Computed values

At the r2SCAN+rVV10 level, manganese ditelluride (MnTe2) (No. 227) (remark: doubtful: differences from other cells or methods may come from unequal k-meshes, smearings or other settings) shows a spin polarization ratio near the Fermi energy of 60.06 %.

According to DFT (PBEsol), NbNi7 (Fm-3m) has a spin polarization ratio near the Fermi energy of -26.79 % and a largest atomic spin magnetic moment of 0.394 Bohr magnetons.

According to DFT (r2SCAN), BiDyBa2O6 (No. 225) (under 8 GPa pressure) has a spin polarization ratio near the Fermi energy of -97.88 % and a largest atomic spin magnetic moment of 4.939 Bohr magnetons.

According to DFT (r2SCAN), Ru3CoAgAl4 (Fmm2) (+3.6% biaxial strain in the (001) plane, other dimensions held) has a spin polarization ratio near the Fermi energy of -16.80 %, a largest atomic spin magnetic moment of 2.176 Bohr magnetons, a total energy per atom referenced to zero strain of 41.22 meV/atom and an average in-plane stress (tensile positive) of 12.08 GPa.

At the DFT (PBEsol) level, LiPrS2 (R-3m) shows a spin polarization ratio near the Fermi energy of 100 % and a largest atomic spin magnetic moment of 1.891 Bohr magnetons.

At the LDA+U level, MnCsF6 (No. 166) shows a spin polarization ratio near the Fermi energy of 88.83 % and a largest atomic spin magnetic moment of 2.473 Bohr magnetons.

At the DFT (r2SCAN) level, WCo4Al5 (P4/mmm) shows a spin polarization ratio near the Fermi energy of 30.85 %, an arithmetic mean of the Voigt and Reuss shear moduli of 113.0 GPa, a VRH Young's modulus of 283.4 GPa, a single-crystal elastic constant C11 of 347.1 GPa, a single-crystal elastic constant C12 of 97.55 GPa and a single-crystal elastic constant C13 of 146.4 GPa.

According to r2SCAN-L, Ni7Mo (No. 225) has a spin polarization ratio near the Fermi energy of -30.66 % and a largest atomic spin magnetic moment of 0.803 Bohr magnetons.

According to optPBE-vdW, IrAgCuBr6 (No. 146) (biaxially strained by +2.4% in the (0001) plane, cell otherwise fixed) (remark: doubtful: the smearing may have much effect on the result) has a spin polarization ratio near the Fermi energy of -38.48 % and a largest atomic spin magnetic moment of 0.296 Bohr magnetons.

According to DFT (LDA), Sn2Au2Ce (No. 139) has a spin polarization ratio near the Fermi energy of 86.84 %.

According to DFT (PBEsol), BaOsPtO6 (P-31c) has a spin polarization ratio near the Fermi energy of 43.59 % and a largest atomic spin magnetic moment of 1.255 Bohr magnetons.

According to DFT (LDA), Pd5MnMg4 (No. 123) (remark: not the ground state) has a spin polarization ratio near the Fermi energy of -15.26 % and a largest atomic spin magnetic moment of 3.770 Bohr magnetons.

At the DFT (PBEsol) level, Fe2SrBaO6 (No. 123) (shear strain of +2.25% between the [001] and [100] directions) (remark: doubtful) shows a spin polarization ratio near the Fermi energy of -26.09 %.

At the r2SCAN+rVV10 level, Ga2Co2Se5 (No. 164) (under 1.5 GPa pressure) shows a spin polarization ratio near the Fermi energy of 98.86 % and a largest atomic spin magnetic moment of 1.162 Bohr magnetons.

At the DFT (r2SCAN) level, FeSn2 (Fddd) shows a spin polarization ratio near the Fermi energy of -20.52 %, an arithmetic mean of the Voigt and Reuss shear moduli of 40.47 GPa, a VRH Young's modulus of 103.6 GPa, a largest atomic spin magnetic moment of 2.672 Bohr magnetons, an isotropic Poisson ratio (VRH) of 0.280 and a longitudinal acoustic velocity (polycrystalline average) of 4.008 km/s. Experiment gives FeSn2 (C16 (CuAl2 type), I4/mcm) an ordered moment of 1.64 μB (for Fe, 5 K).

At the DFT (PBEsol) level, Au9MnHf2 (No. 123) shows a spin polarization ratio near the Fermi energy of -16.74 % and a largest atomic spin magnetic moment of 4.240 Bohr magnetons.

According to DFT (r2SCAN), Au6CeSi2 (No. 123) has a spin polarization ratio near the Fermi energy of 65.44 % and a largest atomic spin magnetic moment of 0.767 Bohr magnetons.

At the DFT (r2SCAN) level, CsReCl6 (R-3m) (at 3 GPa) shows a spin polarization ratio near the Fermi energy of 100 % and a largest atomic spin magnetic moment of 1.668 Bohr magnetons.

According to DFT (r2SCAN), Co6PdMn5 (No. 65) has a spin polarization ratio near the Fermi energy of -8.18 % and a largest atomic spin magnetic moment of 3.396 Bohr magnetons.

According to DFT (r2SCAN), CuTiF6 (P-31c) has a spin polarization ratio near the Fermi energy of -100 % and a largest atomic spin magnetic moment of 0.822 Bohr magnetons.

According to DFT (LDA), Ba2FeO5 (I4mm) (spins parallel) has a spin polarization ratio near the Fermi energy of 59.51 % and a largest atomic spin magnetic moment of 1.454 Bohr magnetons.

At the DFT (PBEsol) level, Fe2Ba3GeO9 (No. 164) shows a spin polarization ratio near the Fermi energy of -8.37 %, an arithmetic mean of the Voigt and Reuss shear moduli of 97.74 GPa, a VRH Young's modulus of 244.4 GPa, a single-crystal elastic constant C11 of 312.4 GPa, a single-crystal elastic constant C12 of 97.39 GPa and a single-crystal elastic constant C13 of 79.15 GPa.

According to DFT (PBEsol), Fe2MnNb3 (No. 123) has a spin polarization ratio near the Fermi energy of 49.40 %, an arithmetic mean of the Voigt and Reuss shear moduli of 71.06 GPa, a VRH Young's modulus of 192.9 GPa, a single-crystal elastic constant C11 of 356.4 GPa, a single-crystal elastic constant C12 of 155.3 GPa and a single-crystal elastic constant C13 of 168.3 GPa.

According to DFT (PBEsol), PbAgSm (No. 186) (shear strain of +2.25% between the [1-100] and [0001] directions) has a spin polarization ratio near the Fermi energy of 84.91 %, a largest atomic spin magnetic moment of 5.625 Bohr magnetons and a shear stress τ of 0.708 GPa.